[r²SCAN+rVV10] a free-standing (100) film of 8 cation layers cut from tetragonal (P42/nmc) ZrO2, indexed on a 3.6 × 3.6 × 5.2 Å cell, with 3 × (O replaced by 2 F) on each face per 37 Å² cell (remark: not checked against measurements): energy of the crystal that it was cut from relative to the bulk monoclinic (P21/c) phase = 60.9 meV per cation
[one-shot HSE06 on r²SCAN+rVV10 orbitals and geometries] substrate-free HfO2 film 8 cation layers thick, cut parallel to the (112) plane of the tetragonal P42/nmc crystal, (a, b, c) = (3.6, 3.6, 5.2) Å for indexing, bare slab in a (2 × 1) simulation cell (remark: not checked against measurements): energy of the crystal that it was cut from relative to the bulk monoclinic (P21/c) phase = 155.5 meV per cation
[r²SCAN+rVV10] Pbcn Hf0.5Zr0.5O2 (010) slab in vacuum (2 cation layers), clean slab, Hf and Zr on alternating planes, indexed to a 4.9 × 5.7 × 5.2 Å bulk cell (remark: not checked against measurements): energy of the crystal that it was cut from relative to the bulk monoclinic (P21/c) phase = 131.9 meV per cation